DFT results

Crystal  Space group  Case  observed  Theory  Result
ScGe2SbTe5  P3m1  -  -  rVV10  unit-cell parameter a 4.285 Å; c 17.28 Å
mackinawite (FeS)  P4/nmm  -  a = 3.673, c = 5.035 Å (mackinawite, natural mineral, minor Ni), density = 4.3 g/cm³ (mackinawite, natural mineral, minor Ni, calculated from X-ray cell)  rVV10  unit-cell parameter a 3.613 Å; c 5.022 Å; calculated density 4.453 g cm⁻³; mean NN distance 2.183 Å; average interlayer distance d 5.022 Å
monoclinic AlBP2  C2/m  -  -  DFT (PBE)  average DOS within approximately ±0.2 eV of the Fermi level 0.054 states/eV per atom
CuAu-ordered Al0.5Ga0.5As  P-4m2  neutral As-on-Ga antisite, relative to the pure elements, supercell of 32 atoms  -  DFT (PBE)  formation energy E_f 1.90 eV